[r2SCAN] ditantalum nitride (space group P-31m, No. 162), C_i defect, energetically preferred kick-out site, C on the N site with the N atom pushed off-lattice, C coordinated by 6 Ta: smallest ħω of the three localized C modes in a rigid host lattice = 82 meV, ħω_2 of C in the frozen host (ω_1 ≤ ω_2 ≤ ω_3) = 83 meV, highest of the three localised-mode energies of carbon (frozen host) = 86 meV